Calculated properties

Crystal	Symmetry	System	Functional	Remark	Result
Ta	Im-3m	interstitial Ag	PBEsol on r2SCAN geometries	not checked against measurements	E_sol(Ag) vs. bulk Ag 5.48 eV
amorphous Si4O5N2	-	one NH3 molecule, at one cell's lowest site, centred 2.32 Å from the nearest atom of the undisturbed glass, closest contact N to Si 2.01 Å	r2SCAN+rVV10	not checked against measurements; a learned potential made the glass	E_sol (vs. free gas, < 0 if bound) -0.97 eV; zero-point energy correction to the solution energy 0.16 eV
an extra Ga atom in amorphous Si3N4	-	charge +3, Fermi level at mid-gap, mean over cells' lowest sites	r²SCAN	not checked against measurements; a learned potential made the glass; the guest binds to a flaw of the glass in some cells	insertion energy relative to bulk Ga 3.14 eV; E_sol (ref. free Ga atom) 0.30 eV
phosphosilicate glass with one P to eight Si (modelled as Si32P4O74)	-	one He atom, at one cell's lowest site, centred 3.04 Å from the nearest atom of the undisturbed glass, closest contact He to O 3.05 Å	PBE0-D3(BJ) on r2SCAN+rVV10 geometries	not checked against measurements; the glass is a bond-switching model	E_sol (vs. free gas, < 0 if bound) -0.05 eV
added Ru atom in a-Al₃O₃N	-	charge state +2, E_F at midgap, averaged over the lowest-energy site of each cell	DD-PBE0 on r2SCAN geometries	not checked against measurements; a learned potential made the glass	E_sol (ref. free Ru atom) -2.31 eV
an extra Ru atom in amorphous Ta40W35Si25	-	relaxed from the largest voids, mean over sites	r²SCAN	not checked against measurements; a learned potential made the glass; the glass settled further at some sites	insertion energy relative to bulk Ru -0.07 eV
added Rh atom in a-Ta₄N	-	largest-void insertion with ionic relaxation, mean of the per-site values	RPBE on r2SCAN geometries	not checked against measurements; a learned potential made the glass	insertion energy relative to bulk Rh -1.05 eV
additional Cu atom in organosilicate glass (SiCOH) with a 25% fraction of CH₂ bridging groups	-	charge state +1, E_F at midgap, averaged over the lowest-energy site of each cell	r2SCAN+rVV10 on r2SCAN geometries	not checked against measurements; the glass is a bond-switching model	insertion energy relative to bulk Cu 2.45 eV; E_sol (ref. free Cu atom) -1.69 eV
moly disilicide	I4/mmm	Niᵢ	PBEsol on r2SCAN geometries	not checked against measurements; may not be converged with the cell's size	E_sol(Ni) vs. bulk Ni 1.70 eV
zirconium mononitride	Fm-3m	Ni_N	PBEsol on r2SCAN geometries	not checked against measurements	solution energy of Ni relative to bulk Ni and N₂ 4.90 eV
amorphous SiOCN with 11% H (modelled as Si40O40N18C10H14)	-	one CO molecule, at one cell's lowest site, centred 3.15 Å from the nearest atom of the undisturbed glass, closest contact O to H 2.95 Å	r2SCAN+rVV10	not checked against measurements; the glass is a bond-switching model; for the intact gas, which may also react with the glass	E_sol (vs. free gas, < 0 if bound) -0.38 eV; zero-point energy correction to the solution energy 0.02 eV
an extra Li atom in amorphous Zr2Al2O7	-	charge +1, Fermi level at mid-gap, mean over cells' lowest sites	PBEsol on r2SCAN geometries	not checked against measurements; a learned potential made the glass	insertion energy relative to bulk Li -2.18 eV; E_sol (ref. free Li atom) -3.86 eV